Calculated properties

SmLaN2 (P4/mmm)
functional: r2SCAN+SOC
maximum local spin moment: 4.929 μB
magnitude of the largest atomic orbital magnetic moment: 0.645 μB

Cd2EuSb2(10-11) surface (P-3m1), film 10.7 angstroms in thickness
functional: HSE06 hybrid DFT
maximum local spin moment: 6.986 μB

Nb2CuO6(100) surface (P-1), film 10.9 angstroms in thickness
functional: HLE16
remark: not the ground state
maximum local spin moment: 0.500 μB

Mn2MgF6 (R-3)
functional: PBEsol+U+SOC
maximum local spin moment: 4.706 μB
magnitude of the largest atomic orbital magnetic moment: 0.002 μB

BaZrO3 (I4/mcm), Mg substituting for Zr, 1 in 8
functional: r2SCAN meta-GGA
maximum local spin moment: 0.169 μB

PdCo6Fe(11-20) surface (P3m1), film 6.3 angstroms in thickness
functional: HSE06 hybrid DFT
maximum local spin moment: 3.268 μB

BaSrNiF6 (P3m1)
functional: DFT-LDA
maximum local spin moment: 1.640 μB

Fe2PtPdNi2 (P4/mmm), (101) surface, 10.2 Å film
functional: HSE06 hybrid DFT
remark: doubtful: the cells may be in different spin or electronic states, so their differences needn't come from the stated change
maximum local spin moment: 3.522 μB

Ti2Mo2CN3 (P3m1), Sn substituting for Ti (next to 3 C and 3 N), 1 in 8
functional: HISS
maximum local spin moment: 1.134 μB

Al8Fe4Np (I4/mmm)
functional: GGA-PBEsol
maximum local spin moment: 3.140 μB

Ba3FeSb2O6 (P-3m1), (10-10) surface, 10.0 Å film
functional: HSE06 hybrid DFT
remark: not the ground state
maximum local spin moment: 3.596 μB

U2Cs2O7 (C2/m), neutral V_{U} defect, 33-atom host supercell
functional: TASK
maximum local spin moment: 0.404 μB

CrLaS3 (Pnma)
functional: r2SCAN+rVV10
maximum local spin moment: 2.883 μB

Y4FeGa12 (Im-3m)
functional: HSE06 hybrid DFT
maximum local spin moment: 2.834 μB

AlGa2Sb3 (P6_3mc), neutral V_{Sb} defect (next to 3 Al and 1 Ga), 36-atom host supercell
functional: r2SCAN meta-GGA
maximum local spin moment: 0.130 μB

HfCs2F4Cl2 (C2/m), neutral V_{F} defect, 36-atom host supercell
functional: HSE06 hybrid DFT
remark: doubtful: differences from other cells or methods may come from unequal k-meshes, smearings or other settings
maximum local spin moment: 0.231 μB

Ni2FeRhO6 (R3)
functional: r2SCAN meta-GGA
maximum local spin moment: 3.871 μB

VOF2 (Imm2), sheet, 3 layers
functional: BEEF-vdW
maximum local spin moment: 1.043 μB

Al4Co3Rh (P4/mmm), neutral H_{i} defect, 32-atom host supercell
functional: vdW-DF-cx
maximum local spin moment: 0.027 μB

HfCrRuAl (F-43m), (110) surface, 19.8 Å film
functional: mBEEF
maximum local spin moment: 3.573 μB

LiFeO3 (P1)
functional: vdW-DF-cx
remark: not the ground state
maximum local spin moment: 2.233 μB

MnNiF6 (R-3)
functional: r2SCAN+rVV10
maximum local spin moment: 2.643 μB

Co2P2O7 (P21/c), (010) surface, 14.5 Å film
functional: GGA-PBEsol
remark: not the ground state
maximum local spin moment: 2.548 μB

MoFeLiO4Cl (P2_1/m)
functional: r2SCAN+rVV10
maximum local spin moment: 3.473 μB

Cd12Be3AsSe14 (I-4)
functional: r2SCAN+D4
maximum local spin moment: 0.300 μB

Cu3NiO4 (Fmmm)
functional: HSE06 hybrid DFT
maximum local spin moment: 0.737 μB
excess enthalpy over a mechanical mixture of P42/mmc CuO and P42/mmc NiO: -240.1 meV/atom

HgC4N2H4Br2 (C2/m), neutral V_{C} defect, 26-atom host supercell
functional: mTASK
maximum local spin moment: 0.873 μB

Mn2ZrLiSe6 (P-3m1), neutral V_{Se} defect (next to 3 Zr), 30-atom host supercell
functional: HSE12s
maximum local spin moment: 4.264 μB

BaVRuO6 (P312), (11-20) surface, 7.7 Å film
functional: GGA-PBEsol
remark: not the ground state
maximum local spin moment: 1.121 μB

ZrMnY2S6 (R3)
functional: r2SCAN meta-GGA
maximum local spin moment: 4.409 μB

NiFeCoO4 (Imma)
functional: HSE06 hybrid DFT
maximum local spin moment: 3.951 μB

VMo2Se5Te, ultrathin sheet
functional: r2SCAN meta-GGA
maximum local spin moment: 0.951 μB